Calculated properties

Crystal; Symmetry; Functional; Result
Na2CoV2O7; P-421m; r2SCAN+U; calculated band gap 2.72 eV
RuNbO4; I41md; r²SCAN; formation energy -2.12 eV per atom
Hf5Al3N (0001); P63/mcm; r²SCAN; surface energy 2.11 J/m²
Mg2MnAsO6; P1; r2SCAN+U; "shear modulus 100 GPa; Young's modulus 253 GPa"